Simulation summary

Crystal  Space group  Case  Functional  Result  experiment
CuCoPt4Ru2  C222  -  TM  density of states within about 0.2 eV of the Fermi energy 1.043 states/eV per atom; spin polarisation in the vicinity of the Fermi level -7.67 %; maximum local spin moment 1.774 μB  -
InHf7  Cmmm  external pressure of 3 GPa  DFT-PBEsol  density of states within about 0.2 eV of the Fermi energy 1.071 states/eV per atom  -
MnPd8  I4/mmm  -0.5% biaxial strain in the (110) plane  DFT-PBEsol  density of states within about 0.2 eV of the Fermi energy 1.405 states/eV per atom; spin polarisation in the vicinity of the Fermi level 14.75 %; maximum local spin moment 3.873 μB; E_strain 0.376 meV per atom; direction-averaged in-plane stress σip (positive for tension) -0.846 GPa  -
Mn3WTi2  P4/mmm  -  PBEsol+SOC  density of states within about 0.2 eV of the Fermi energy 0.605 states/eV per atom; maximum local spin moment 0.696 μB; magnitude of the largest atomic orbital magnetic moment 0.015 μB  -
MnPtPdTe6  P312  -  DFT-HSE06  density of states within about 0.2 eV of the Fermi energy 0.281 states/eV per atom; spin polarisation in the vicinity of the Fermi level 28.48 %; maximum local spin moment 3.799 μB  -
Pd3EuB  Pm-3m  -  DFT-HSE06  density of states within about 0.2 eV of the Fermi energy 0.637 states/eV per atom; spin polarisation in the vicinity of the Fermi level 9.69 %; elastic constant C11 138.0 GPa; elastic constant C12 111.1 GPa; elastic constant C44 -23.30 GPa; maximum local spin moment 6.940 μB  -
InCd2Rh3  P4/mmm  -  DFT-r2SCAN  density of states within about 0.2 eV of the Fermi energy 0.442 states/eV per atom; modulus of rigidity (Hill average) 65.45 GPa; aggregate Young's modulus Y (VRH) 172.6 GPa; elastic constant C11 209.7 GPa; elastic constant C12 135.2 GPa; elastic constant C13 133.4 GPa  -
Bi2FeScO6  P4/mmm  on the lattice of Bi2FeAlO6  DFT-r2SCAN  density of states within about 0.2 eV of the Fermi energy 0.112 states/eV per atom; spin polarisation in the vicinity of the Fermi level -82.25 %; maximum local spin moment 0.953 μB  -
Ta2Mo2CN3  P3m1  -  DFT-PBEsol  density of states within about 0.2 eV of the Fermi energy 0.314 states/eV per atom  -
GaAlTi6N2  Amm2  -  DFT-r2SCAN  density of states within about 0.2 eV of the Fermi energy 0.563 states/eV per atom  -
Al5IrFe4  P4/mmm  (001) in-plane biaxial strain of -1.6%  DFT-PBEsol  density of states within about 0.2 eV of the Fermi energy 0.899 states/eV per atom; spin polarisation in the vicinity of the Fermi level -67.31 %; maximum local spin moment 0.752 μB; E_strain 6.307 meV per atom; direction-averaged in-plane stress σip (positive for tension) -5.456 GPa  -
D019 GaFe3  -  120° magnetically ordered state  WC  density of states within about 0.2 eV of the Fermi energy 1.404 states/eV per atom; maximum local spin moment 1.828 μB; total energy with respect to the ferromagnetically initialised state 230.8 meV per Fe atom  GaFe3 (Fm-3m): ordered moment 2.18 μB (for Fe, 298 K, site D)
Cu3Se2  R32  (0001) in-plane biaxial strain of +3.6%  HSE12s  density of states within about 0.2 eV of the Fermi energy 0.436 states/eV per atom  -
Sn2AgAuPd  P3m1  -  optB88-vdW  density of states within about 0.2 eV of the Fermi energy 0.348 states/eV per atom  -
MoPt2  Immm  at 4 GPa  rev-vdW-DF2  density of states within about 0.2 eV of the Fermi energy 0.604 states/eV per atom; average band velocity magnitude at EF 5.425 10⁵ m/s  -
IrCa2O4  I4/mmm  -  DFT (LDA)  density of states within about 0.2 eV of the Fermi energy 0.472 states/eV per atom  -
Ta  Fm-3m  -  OFR2  density of states within about 0.2 eV of the Fermi energy 1.175 states/eV per atom; average band velocity magnitude at EF 5.673 10⁵ m/s; energy difference ΔE with respect to the Pm-3n phase 222.6 meV per atom  -
AgAuEr  I4mm  -  PBEsol+SOC  density of states within about 0.2 eV of the Fermi energy 2.327 states/eV per atom; maximum local spin moment 2.393 μB; magnitude of the largest atomic orbital magnetic moment 3.333 μB  -
tetragonal rutile VO2  -  shear strain of +1.5% between the [001] and [100] directions  BEEF-vdW  density of states within about 0.2 eV of the Fermi energy 0.539 states/eV per atom; spin polarisation in the vicinity of the Fermi level 99.51 %; maximum local spin moment 1.074 μB; E_strain 0.876 meV per atom; shear stress component 1.840 GPa  -
In4CuNi2  R-3m  fixed Ni2CuSn4 cell  DFT-HSE06  density of states within about 0.2 eV of the Fermi energy 0.375 states/eV per atom  -
RuNb3  Pm-3n  -  DFT-PBEsol  density of states within about 0.2 eV of the Fermi energy 0.726 states/eV per atom  -
Y4La4Ba  I4/mmm  -  WC  density of states within about 0.2 eV of the Fermi energy 1.496 states/eV per atom  -
SnB2VO6  R-3  -  DFT-PBEsol  density of states within about 0.2 eV of the Fermi energy 0.520 states/eV per atom; spin polarisation in the vicinity of the Fermi level 100 %; maximum local spin moment 0.847 μB  -
Mo3W2Ta3  Imm2  (010) in-plane biaxial strain of -0.5%  DFT-PBEsol  density of states within about 0.2 eV of the Fermi energy 0.514 states/eV per atom; E_strain 1.103 meV per atom; direction-averaged in-plane stress σip (positive for tension) -2.113 GPa  -